Computed values

Crystal, Space group, Case, Functional, Remark, Result
Bi3SbTe6, R-3m, "interstitial C atom, ordered structure, atoms exchanged with the bulk elements", hybrid DFT (HSE06), a lower state may be missing; not checked against measurements, formation energy with Fermi level in mid gap 4.22 eV; most stable charge with Fermi level in mid gap -2 e; formation energy with Fermi level at valence band top (charge +4) 3.52 eV; formation energy with Fermi level at valence band top (charge +1) 4.20 eV; formation energy with Fermi level at valence band top (charge -2) 4.94 eV
interstitial H near the interface of Al2O3 on cation-terminated In0.5Ga0.5As(001), -, "5.1 Å into the amorphous Al2O3 from interface 1, the upper cation-terminated (001) face of In0.5Ga0.5As against Al2O3, bonded to 1 O at charge +1, bonded to 2 Al at charge -1, Fermi level at the VBM of In0.5Ga0.5As, against H2 molecules", HISS, one site in one model; includes a wider rearrangement of the stack; not checked against measurements, formation energy (charge +1) -1.96 eV
Sn, I41/amd, "β-Sn-type lattice sheared on (010) toward [001], with every other stress component relaxed", DFT (r2SCAN), -, shear modulus (at small strain) 27.2 GPa
h-BN, P63/mmc, "C on B's site next to Si on B's site, at the measured lattice, charge 0, C1 symmetry, atom: the defect's C, with 3 N as neighbours", hybrid DFT (HSE06), -, "single-atom (Einstein) wavenumber (stiffest axis, with all other atoms held) 1289 cm-1"
hexagonal La2O3(0001) hydroxylated to 10.0 OH/nm², -, "reaction O-H* + Zr(NEtMe)4 → O-Zr(NEtMe)3* + HNEtMe (first ligand exchange), 1.20 nm² simulation cell", r2SCAN+rVV10, crowded by its periodic images, H-N distance at the transition state (a bond that the reaction forms) 1.34 Å; Zr-O distance at the transition state (a bond that the reaction forms) 2.23 Å; O-H distance at the transition state (a bond that the reaction breaks) 1.16 Å; Zr-N distance at the transition state (a bond that the reaction breaks) 2.46 Å; lower bound on the transition state's imaginary frequency 748 cm-1
monoclinic HfO2, -, "Nb-for-Hf substitution next to a Sn-for-Hf substitution, charge -2, spin 1/2, about C1 symmetry, nucleus: O with 1 Nb at 2.04 Å and 2 Hf at 2.07 to 2.13 Å, 2.04 Å from the atom with the most spin", PBEsol on HSE06 geometries, -, isotropic ¹⁷O hyperfine coupling a 3.94 MHz; axial ¹⁷O hyperfine coupling b (A∥ = a + 2b) -3.73 MHz; quadrupole coupling eQVzz/h of ¹⁷O 1.53 MHz; net spin on the atom (in its Voronoi cell) 0.039 electrons
Ti2AlN, P63/mmc, "C_i migration, C on the N site with that N atom displaced, fastest direction, in the (001) plane, 1 bar each of CH4 and H2, dilute limit, no compound formation", r2SCAN + harmonic transition-state theory, "not checked against measurements; the lowest interstitial has a host atom off its site, which may take a high barrier to reach; in the undisturbed crystal it would dissolve less, bind to vacancies more strongly and perhaps move faster; reaching this path from the most stable site may cost more", log10 of the permeability in atoms/(m s) (100 °C) -15.1; log10 of the permeability in atoms/(m s) (400 °C) 3.9
"amorphous Si40O70 (SiOₓ, x = 1.75)", -, "reaction Si-Si + HBr → Si-Br + H-Si of one molecule with one Si-Si bond, one scissile bond of 2.32 Å chosen for a low-energy transition state, 3 O and 1 Si around the attacked Si, 3 O and 1 Si around the leaving Si at 104°, 114° and 115° to the scissile bond", rev-vdW-DF2 on r2SCAN+rVV10 geometries, "barely checked against measurements; the glass is a bond-switching model; other bonds change too; probably about 0.2 eV too low, to judge by coupled cluster on molecules", transition-state energy (relative to the free gas and the empty glass) 0.84 eV; activation barrier (from the molecule's lowest state beside the bond) 1.18 eV
"aqueous reaction Si(NHSiH3)(OH)2-NHSiH3 + H3PO4 + H3O⁺ (Si–N cleavage, silicon nitride cluster model)", -, "microsolvated by 3 additional H2O, c(preassociated etchant) = 1 mol/L, associative path", LC-ωPBE-D3(BJ)/SMD//B3LYP-D4, this method missed its lab check; ωB97M-V's Si-N barriers are far below those from measured etch rates, "Gibbs energy barrier at 25 °C (largest rise from the reactants or any minimum reached first, even off the path) 30.8 kJ/mol; log10 of the Eyring rate per bond in s⁻¹ (25 °C, 1 mol/L of preassociated etchant) 7.4"
a-MgSiO3, -, "one N2 molecule, at one cell's bottleneck, in a ring of 2 Mg, 4 Si and 6 O atoms, centred 1.88 Å from the nearest atom of the undisturbed glass, closest contact N to O 2.25 Å, at the transition state", r2SCAN+rVV10, a learned potential made the glass; a lower path may be missing, harmonic wavenumber of the guest with the glass held still (highest mode) 2390 cm-1; harmonic wavenumber of the guest with the glass held still (2nd highest mode) 480 cm-1; harmonic wavenumber of the guest with the glass held still (3rd highest mode) 380 cm-1; harmonic wavenumber of the guest with the glass held still (4th highest mode) 280 cm-1; harmonic wavenumber of the guest with the glass held still (5th highest mode) 230 cm-1
reaction Mo((CH3)3CN)2Cl2* → Mo(CH3C(CH2)(CH3)N)((CH3)3CN)Cl2* + H* on Mo(110) precovered with 11.4 Si per nm², -, periodic surface cell of 1.75 square nanometres, optB88-vdW//rev-vdW-DF2, the same calculation in rev-vdW-DF2 missed its lab check on clean surfaces' barriers; the surface itself rearranges; the clean surface was searched harder than the layer, "energy of the transition state less that on the clean surface, both relative to the gas 4.06 eV"
gaseous W(C6H6)(CO)3, -, name: (benzene)tricarbonyltungsten, binary-encounter-Bethe (BEB) theory on G0W0 levels//ωB97X-D3(BJ), not checked against measurements, "electron-impact ionization rate coefficient (Maxwellian electrons, kT = 2 eV) 2.1e-15 m³/s; electron-impact ionization rate coefficient (Maxwellian electrons, kT = 3 eV) 1.1e-14 m³/s; electron-impact ionization rate coefficient (Maxwellian electrons, kT = 5 eV) 5.1e-14 m³/s; electron-impact ionization rate coefficient (Maxwellian electrons, kT = 10 eV) 2.2e-13 m³/s"
amorphous 2:1:2 indium-gallium-zinc oxide, -, "Zn atom (bonded to 5 O; to 4 O without the defect; 3.03 Å from the defect) at an O vacancy with one H 3.5 Å away (charge -1; as H on metal; the missing O was bonded to 2 In and 1 Zn; the metals nearest to the vacant site are In at 1.6 Å, Zn at 1.7 Å, Zn at 1.8 Å, In at 3.6 Å and Zn at 4.0 Å)", LAK on r2SCAN geometries, "such values missed their lab check; a learned potential made the glass; metals trap two of the electrons, and in HSE06 such forms are almost never as stable as charge +1", quadrupole coupling C_Q of ⁶⁷Zn 13.3 MHz
"Co/Cu(110) (single adatom, 3% biaxial tensile strain)", -, -, r2SCAN+rVV10, "the adatom is metastable, as it's lower once it enters or rearranges the surface", distance to the nearest Cu atom (at its lowest site) 2.31 Å; height above the clean surface's outermost atom (at its lowest site) 1.10 Å; Bader charge (at its lowest site) 0.15 e; magnitude of its Hirshfeld spin moment (at its lowest site) 2.05 μB
Mo2N, I41/amd, "free-standing (100) nanofilm (thickness 0.21 nm), 1-atom-thick layer", PBEsol on rescaled r2SCAN geometries, -, density of states at the Fermi level 0.992 states/(eV atom)
Rh, Fm-3m, "under uniaxial compression along [110], all other stress components relaxed", RPBE, past the first instability in r2SCAN, true compressive stress (at 12% compressive strain) 77.0 GPa; true compressive stress (at 14% compressive strain) 91.7 GPa; true compressive stress (at 16% compressive strain) 103.2 GPa; true compressive stress (at 17% compressive strain) 112.2 GPa; true compressive stress (at 17.5% compressive strain) 113.3 GPa; true compressive stress (at 18% compressive strain) 112.4 GPa